First-principles data

Formula  Space group  System  Theory  Remark  Result
polar dissociation of an isolated HfCl(OH) molecule to Hf(OH)⁺ and Cl⁻ by electron impact  -  -  r2SCAN-D4//ωB97X-D3(BJ)  not checked against measurements; the spin-orbit correction may lower a closed shell slightly too much  0 K thermochemical threshold energy 8.08 eV
Al8Mo3  C2/m  r2SCAN structure, axes b < a < c  r2SCAN + Boltzmann transport with a constant mean free path  this method missed its lab check; its Fermi surface is small, so slight doping could change this greatly; it has a gap, or nearly one, in some functional, so may be no metal; the bands' parts of the mean Hall coefficient nearly cancel, so unequal scattering could change even its sign  Hall carrier density at 295 K from the absolute value of the average Hall coefficient 0.0480 ×10²² cm⁻³; Hall mobility at 295 K divided by the mean free path in nm 2.87 cm²/(V s)
reaction SnClI(g) + e⁻ → SnI⁻(g) + Cl(g)  -  -  ωB97M-V//ωB97X-D3(BJ)  not checked against measurements  0 K thermochemical threshold energy 2.33 eV
interstitial O at the asymmetric 86° grain boundary (8 -9 1 5)/(4 -3 -1 -15) in hcp Ru  -  site ranked 27 of 143 from the most stable by a learned potential, 0.97 solute atoms per nm²  PBEsol + Landauer transport  the same calculation in r2SCAN missed its lab check on pure metals' clean boundaries  impurity-induced excess boundary resistance (resistance × area) 0.005 fΩ m²; RA product 0.820 fΩ m²; mean probability of electron backscattering into the (8 -9 1 5) grain for incidence from that grain 54.3 %; mean probability of electron backscattering into the (4 -3 -1 -15) grain for incidence from that grain 60.2 %; G/A (Landauer) 0.6979 ×10¹⁵ S/m²
isolated Mo atom on substrate-free 1T-TiS2 single layer with a cross-layer S vacancy pair on nearest-neighbour top and bottom sites  -  -  HSE06+rVV10 on r2SCAN+rVV10 geometries  the same calculation in r2SCAN+rVV10 missed its lab check; the empty opening is metastable; a lower state that displaces an atom of the sheet isn't counted  adsorption energy at the most stable site, relative to the isolated atom (positive = bound) 3.86 eV; energy of the most strongly bound site measured from the adatom state on the pristine sheet 0.01 eV
the gas-phase reaction Ge(nPr)Cl3 → GeCl3 + nPr  -  -  r2SCAN-D4//PBE0-D3(BJ)  -  bond strength as the dissociation enthalpy at T = 298 K 289.7 kJ mol⁻¹
SiO2 on Si0.75Ge0.25(001) strained to Si  -  Si dangling bond (backed by two Si and one Ge, a centre of the Pb family) near the interface, 0.9 Å into the Si0.75Ge0.25 from interface 1, total charge +1, reaction: Si-H → bare Si + H in a nearby bond  HISS + transition-state theory with a kT/h prefactor  one path at one site in one model; more than one step, with one saddle converged; the products have a lower arrangement; the same calculation in HSE06 missed its lab check  log10(k_rev/s⁻¹) with zero-point energy correction at 125 °C 3.6; log10(k_rev/s⁻¹) with zero-point energy correction at 400 °C 7.7
two-atom system of uncharged La and Hf in free space  -  lowest-energy spin-unrestricted solution found  scalar-relativistic r2SCAN  -  Nα − Nβ at R = 1.8 Å 1; Nα − Nβ at R = 2 Å 1; Nα − Nβ at R = 2.2 Å 1; Nα − Nβ at R = 2.4 Å 1
gas-phase reaction Li(OiPr) → LiH + Me2CO  -  -  transition-state theory on r2SCAN-D4//ωB97M-V  not checked against measurements; the saddle lies below the separated products  common logarithm of the unimolecular rate coefficient in the high-pressure limit (s⁻¹), 200 °C -3.6; common logarithm of the unimolecular rate coefficient in the high-pressure limit (s⁻¹), 300 °C 0.1; common logarithm of the unimolecular rate coefficient in the high-pressure limit (s⁻¹), 400 °C 2.7
the gas-phase reaction SiCl3(O2CH) → SiHCl3 + CO2  -  -  ωB97M-V//PBE0-D3(BJ)  not checked against measurements  Δ‡H at 298 K (one step) 239.2 kJ mol⁻¹; activation Gibbs energy ΔG‡ at 298 K and 1 bar for a single step 241 kJ mol⁻¹; activation Gibbs energy ΔG‡ at 500 K and 1 bar for a single step 243 kJ mol⁻¹; activation Gibbs energy ΔG‡ at 700 K and 1 bar for a single step 244 kJ mol⁻¹
bare Cu(111) surface  -  reaction [C2H3O2]* + AlMe2(OiPr) → Me* + [C2H3O2]AlMe(OiPr)* (AlMe2(OiPr) = isopropoxodimethylaluminium) at a full inhibitor layer of acetic acid (bound by AcOH → C2H3O2* + ½ H2; 6.7 per nm²), 1.48 nm² periodic slab, gas held at 10 Pa  transition-state theory on optB88-vdW//r2SCAN+rVV10  not checked against measurements; from a constrained structure, not a true saddle; with estimated vibrations  Arrhenius parameter Ea for the rate constant from the adsorbed state at 250 °C 0.69 eV; decadic logarithm of the rate coefficient in s⁻¹ for reaction out of the adsorbed state at 250 °C 6.4; log10 of the reactive sticking probability at 250 °C -6.1
germanium  -  interstitial B diffusion, path: the lowest for long-range travel, charge +1  HSE06  a rival form or path lies close; the same calculation in r2SCAN missed its lab check  minimum eigenvalue of ΔPij = Pij(saddle) − ⟨Pij(ground state)⟩, averaged over orientations, P being the elastic dipole tensor (positive for expansion) -2.0 eV; ΔP2 (ΔP1 ≤ ΔP2 ≤ ΔP3), principal values of the saddle-point elastic dipole minus the orientation-averaged ground-state dipole, positive = expansive -2.0 eV; highest principal value of the activation elastic dipole tensor (saddle point minus orientation-averaged ground state, positive for expansion) 2.5 eV
aluminum  Fm-3m, No. 225  suspended (111)-oriented film, 1.15 nm in thickness,, 5-atomic-layer slab, ordered N adsorption on the top side at a coverage of 7.3 × 10¹⁴ atoms/cm²  PBEsol on rescaled r2SCAN geometries  -  DOS(EF) normalised by the number of atoms in the conductor 0.418 states/(eV atom)
gaseous Sb(CF3)⁻  -  anion of: (trifluoromethyl)antimony  ωB97M-V//ωB97X-D3(BJ)  -  multiplicity of the electronic ground state 2
InGaZnO4 (amorphous, quench rate = 270 K/ps)  -  Ga atom (bonded to 4 O at 1.84 to 1.88 Å), quenched sample no. 1, free of defects  r²SCAN  such values missed their lab check; a learned potential made the glass  C_Q(⁷¹Ga) 22.6 MHz; asymmetry parameter η of the electric field gradient tensor 0.25
gas-phase dissociation MoCpH(CO)2⁺ → MoCp(CO)2⁺ + H  -  -  ωB97M-V//ωB97X-D3(BJ)  not checked against measurements; a ground state's spin is unsure  0 K dissociation energy 2.46 eV